First-principles data

Compound  Space group  System  Theory  Remark  Result
Ge3Si  I-42d  (110) surface, 7.9 Å film, hydrogen-capped  DFT (PBEsol)  -  EA 3.32 eV
Ru2PtAg  R3m  (11-20) surface, 4.1 Å film  r²SCAN+SOC  doubtful: it includes the strain energy of another functional's geometry  surface energy per unit area 2.25 J m⁻²
Ce2NiGa10  I4/mmm  neutral nickel-on-gallium antisite (site 1 of 4), 26 atoms/cell  DFT (PBEsol)  -  average outward breathing displacement of the defect's nearest neighbours -0.155 Å; largest host-atom relaxation distance 0.159 Å
ZrCoNiZn(110) surface  F-43m  film thickness 8.5 Å  DFT-LDA  -  work function Φ 4.24 eV
In4P3As(11-20) surface  R3m  film thickness 6.3 Å  HSE06 hybrid DFT  -  nearest-neighbor distance averaged over all atoms 2.544 Å; slab thickness between the outermost nuclei 4.846 Å; smallest interatomic separation 2.511 Å
Zr2AgAl  P4/mmm  neutral missing aluminum atom, supercell size: 32 atoms, reference: pure elements  PET-OMAD-S (machine-learned potential)  -  E_f 2.72 eV
In6GaNAs6  Cm  neutral missing indium atom (site 5 of 6), supercell size: 42 atoms, reference: pure elements  r²SCAN+D4  -  E_f 3.43 eV
PtNiCu3  Imm2  -  MACE-MPA-0 (machine-learned potential)  -  heat of formation -0.05 eV per atom